DFT results

Task: estimate the PBEsol result for In8AsP3Sb4 (No. 156).
Answer: density ρ 5.405 g cm⁻³, avg. NN distance rNN 2.633 Å, lattice parameter a 8.778 Å, c-axis length 7.244 Å, average distance from As to its 4 nearest neighbors 2.681 Å and average distance from P to its 4 nearest neighbors 2.608 Å

Q: What does rSCAN give for N substituting for C (site 1 of 2) in Si4C3Ge (I-42m) (1 in 12) (remark: doubtful: it includes the strain energy of another functional's geometry)?
A: The substitution energy is -0.3 eV.

Q: What does PBE+D3(BJ) give for ZrSn3Se7S (Cm)?
A: The mixing energy relative to ZrSn3Se8 and ZrSn3S8 in the P-3m1 structure is -2.703 meV/atom.

Task: estimate the PBE result for a neutral Ga vacancy defect in GaN (gallium mononitride) (N-rich limit, 36-atom supercell) (remark: doubtful: it includes the strain energy of another functional's geometry).
Answer: energy of formation 6.7 eV

Q: What does PBE give for a sheet of HfTeS2 (P21/m) (1 layer) (remark: doubtful)?
A: The density of states N(E) averaged over approximately EF ± 0.2 eV is 0.119 states/eV per atom.

Q: What does PBEsol give for AlSc4N5 (No. 87)?
A: The cell volume per atom is 11 Å3/atom.

Q: What does PBE give for a neutral C vacancy defect (next to 3 Ta and 3 Zr) in ZrTa2C3 (No. 164) (calculated in a cell of 24 atoms)?
A: The average outward movement of the atoms coordinating the defect site is 0.061 Å and the displacement d_max of the most displaced host atom is 0.078 Å.

Task: estimate the HSE06@PBE result for Ga2AlPAs2(010) (No. 44) (6.0 Å thin film).
Answer: E_vac − E_CBM 4.7 eV

Q: What does LDA give for In4P2AsSb (No. 25)?
A: The cell volume per atom is 28 Å3/atom.

Q: What does PBE+D3(BJ) give for Zn at the Tl position (next to 3 Se and 1 Tl) in Tl2Ga2Se3Te (No. 156) (1 of 8 replaced)?
A: The lattice parameter a is 3.929 Å, the c-axis length is 16.75 Å, the mean distance between the dopant and its 4 nearest neighbours is 2.526 Å and the atomic volume change ΔΩ/Ω0 is -2.025 %.

Q: What does PET-MAD-S 1.6 (machine-learned potential) give for Ge5Si9 (C2)?
A: The E_f is 0.0 eV per atom.

Task: estimate the LDA result for a neutral S vacancy defect in zirconium sulfocarbide MAX phase (No. 194) (calculated in a cell of 32 atoms).
Answer: density of states N(E) averaged over approximately EF ± 0.4 eV 0.283 states/eV per atom

Q: What does PBEsol give for fluorite-type cobalt disilicide(311) (No. 225) (4.8 Å thin film)?
A: The surface energy γ is 2.3 J m⁻².

Q: What does LAK give for Ge2SiC (No. 115)?
A: The density of states N(E) averaged over approximately EF ± 0.4 eV is 0.034 states/eV per atom.

Q: What does PBE give for a (110) film of LiAg2Ge (about 9 Å thick, with Mg for the outermost Ag)?
A: The density of states N(E) averaged over approximately EF ± 0.2 eV is 0.218 states/eV per atom.

Q: What does PBE give for S substituting for F in CrF3 (R-3c) (1 in 24)?
A: The lattice parameter a is 5.096 Å, the c-axis length is 13.44 Å, the mean distance between the dopant and its 2 nearest neighbours is 2.163 Å and the atomic volume change ΔΩ/Ω0 is 3.035 %.